Calculations on orthorhombic SnAg2CaGe (Cmcm) with PBEsol+D3(BJ) (remark: doubtful: it includes the strain energy of another functional's geometry) yield a formation energy referenced to the I4/mmm phases of CaAg2Ge2 and CaAg2Sn2 of 10.35 meV/atom.